Crystal  Space group  Case  Method  out-of-plane strain normal to (0001) [%]
Ge2STe  R3m  +1.5% biaxial strain in the (0001) plane  rev-vdW-DF2  -1.760
wurtzite AlN  -  -1% biaxial strain parallel to (0001)  PBEsol  0.587
hexagonal La₂O₂S  -  +3% biaxial strain parallel to (0001)  PBEsol  -2.632
BeZnSe2  R3m  +1% biaxial strain in the (0001) plane  PBEsol  -0.527
B₂NP  P3m1, trigonal  +1.5% biaxial strain parallel to (0001)  PBEsol  -0.263
Al₂InN₃  P3m1, trigonal  -3% biaxial strain parallel to (0001)  PBEsol  1.423
ZnBeSeTe  R3m, rhombohedral  -1% biaxial strain parallel to (0001)  PBEsol  0.574
AuLaGe  P6₃mc, hexagonal  +1.5% biaxial strain parallel to (0001)  r²SCAN  -1.758
wurtzite ZnO  -  -0.75% biaxial strain parallel to (0001)  PBEsol  0.758
Zn₂BeS₂Se  P3m1, trigonal  +3% biaxial strain parallel to (0001)  PBEsol  -1.673
Al₃Cu₂  P-3m1, trigonal  -1% biaxial strain parallel to (0001)  PBEsol  0.412
Ca₂N  R-3m, rhombohedral  +1.5% biaxial strain parallel to (0001)  PBEsol  -0.331